First-principles data

| Crystal | Functional | Remark | ΔE_seg (reference: most stable solute site in bulk Mo, negative = segregation favored) [eV] |
|---|---|---|---|
| O diffusion along the Σ13 (431)[-111] symmetric tilt grain boundary in bcc Mo | r2SCAN | this method missed its lab check | -2.30 |